Calculated properties

* the aqueous cleavage of the Si-Si bond of SiH(NH2)2-SiH3 (a cluster model of silicon-rich nitride) by HF, 3 further explicit waters, etchant at 1 mol/L, associative path: DLPNO-CCSD(T)/CBS//B3LYP-D4 plus ωB97M-V/SMD solvation (remark: this method missed its lab check; the change with temperature is unreliable; probably overstates the barrier, as another protonated group would leave first) log10 of the Eyring rate per bond in s⁻¹ (80 °C, 1 mol/L of etchant) 2.8
* the aqueous cleavage of the Ge-N bond of GeF3-NHGe(OH)3 (a cluster model of the oxidised surface of a nitride of Ge) by F⁻, 3 further explicit waters, etchant at 1 mol/L, associative path: r²SCAN-D4/SMD//B3LYP-D4 (remark: this method missed its lab check; the change with temperature is unreliable) log10 of the Eyring rate per bond in s⁻¹ (80 °C, 1 mol/L of etchant) 5.5
* Ge–O bond cleavage in Ge(OH)F2-OSiH3 (a cluster model of SiGe oxide) by HCl in aqueous solution, 1 M pre-complexed etchant, +3 explicit H2O, associative route: r²SCAN-D4/SMD//B3LYP-D4 (remark: this method missed its lab check; the change with temperature is unreliable; another path, with a much lower barrier, may be taken instead) log10 of the Eyring rate per bond in s⁻¹ (80 °C, 1 mol/L of preassociated etchant) 7.8
* reaction of the OH⁻ anion with AlCl2(H2O)–NH2 (model compound for AlN) that cleaves the Al–N linkage in water, hydrolytic pathway, 1 M etchant, 3 added explicit waters: PBE0-D3(BJ)/SMD//B3LYP-D4 (remark: this method missed its lab check; the change with temperature is unreliable; the metal has fewer neighbors than in many solids, so may react far more easily than its film; the metal may hold too few waters; ωB97M-V's barriers on metals are below measured ones) log10 of the Eyring rate per bond in s⁻¹ (80 °C, 1 mol/L of etchant) 8.5
* wet-etch step in which HF and H3O⁺ in water jointly break the Ge-Si bond of the SiGe cluster model Ge(SiH3)3-SiH3, 3 additional explicit water molecules, 1 M preassociated etchant, direct pathway without adduct formation: r²SCAN-D4/SMD//B3LYP-D4 (remark: this method missed its lab check; the change with temperature is unreliable; a lower path may exist; ωB97M-V's barriers for Ge and SiGe are far above those from measured etch rates) log10 of the Eyring rate per bond in s⁻¹ (80 °C, 1 mol/L of preassociated etchant) -17.2
* Ta-O bond breaking by F⁻(aq) in Ta2O5 modeled as a TaO(OH)2-OTaO(OH)2 cluster, 3 additional explicit H₂O, etchant at 1 mol L⁻¹, path starting with binding of the new group at the metal center: ωB97M-V/SMD//B3LYP-D4 (remark: this method missed its lab check; the metal has fewer neighbors than in many solids, so may react far more easily than its film; the metal may hold too few waters; ωB97M-V's barriers on metals are below measured ones; forms with a further bridge, which can be much lower, were left out) log10 of the Eyring rate per bond in s⁻¹ (25 °C, 1 mol/L of etchant) 2.0
* aqueous cleavage of the Si-Si bond of SiH(OSiH3)(SiH3)-SiH3 (a cluster model of silicon's native oxide) by water (helped by NH3), 3 additional explicit water molecules, 1 M etchant, associative mechanism: LC-ωPBE-D3(BJ)/SMD//B3LYP-D4 (remark: this method missed its lab check; the change with temperature is unreliable) log10 of the Eyring rate per bond in s⁻¹ (80 °C, 1 mol/L of etchant) 1.7
* bond-cleaving attack of F⁻ in water on the Hf–N bond of HfF3-NH2 (a model cluster for an oxidized Hf nitride surface), 3 additional explicit H₂O, etchant at 1 mol L⁻¹, path starting with binding of the new group at the metal center: LC-ωPBE-D3(BJ)/SMD//B3LYP-D4 (remark: this method missed its lab check; the change with temperature is unreliable; the metal has fewer neighbors than in many solids, so may react far more easily than its film; the metal may hold too few waters; ωB97M-V's barriers on metals are below measured ones) log10 of the Eyring rate per bond in s⁻¹ (80 °C, 1 mol/L of etchant) 4.4
* the aqueous cleavage of the Si-O bond of Si(OH)3-OSn(OH)3 (a cluster model of a silicate of Sn) by water (helped by H3PO4), 3 further explicit waters, etchant at 1 mol/L, associative path: PBE0-D3(BJ)/SMD//B3LYP-D4 (remark: this method missed its lab check; the change with temperature is unreliable; the metal has fewer neighbors than in many solids, so may react far more easily than its film; the metal may hold too few waters; forms with a further bridge, which can be much lower, were left out) log10 of the Eyring rate per bond in s⁻¹ (80 °C, 1 mol/L of etchant) 1.1, log10 of the Eyring rate per bond in s⁻¹ (160 °C, 1 mol/L of etchant) 3.1
* reaction of the OH⁻ anion with SiF3–Ge(GeH3)3 (model compound for SiGe) that cleaves the Si–Ge linkage in water, 3 additional explicit water molecules, 1 M etchant, associative mechanism: PBE0-D3(BJ)/SMD//B3LYP-D4 (remark: this method missed its lab check; the change with temperature is unreliable; rough, as its top isn't a saddle; ωB97M-V's barriers for Ge and SiGe are far above those from measured etch rates) log10 of the Eyring rate per bond in s⁻¹ (80 °C, 1 mol/L of etchant) 5.2
* H3PO4-assisted aqueous reaction of H2O with the ring cluster SiF2NH(SiH2NH)3 (a model of silicon nitride) that breaks the Si–N bond of SiF2-NH, 3 additional explicit water molecules, 1 M etchant, associative mechanism: PBE0-D3(BJ)/SMD//B3LYP-D4 (remark: this method missed its lab check; the change with temperature is unreliable; ωB97M-V's Si-N barriers are far below those from measured etch rates) log10 of the Eyring rate per bond in s⁻¹ (80 °C, 1 mol/L of etchant) 2.0, log10 of the Eyring rate per bond in s⁻¹ (160 °C, 1 mol/L of etchant) 4.1
* the aqueous cleavage of the Ga-N bond of Ga(OH)2(H2O)-NHGa(OH)2(H2O) (a cluster model of GaN) by H2SO4, 3 further explicit waters, etchant at 1 mol/L, its parts already together, a path on which the metal first binds the new group: LC-ωPBE-D3(BJ)/SMD//B3LYP-D4 (remark: this method missed its lab check; the change with temperature is unreliable; the metal has fewer neighbors than in many solids, so may react far more easily than its film; the metal may hold too few waters; ωB97M-V's barriers on metals are below measured ones; forms with a further bridge, which can be much lower, were left out) log10 of the Eyring rate per bond in s⁻¹ (80 °C, 1 mol/L of preassociated etchant) 1.6, log10 of the Eyring rate per bond in s⁻¹ (160 °C, 1 mol/L of preassociated etchant) 3.9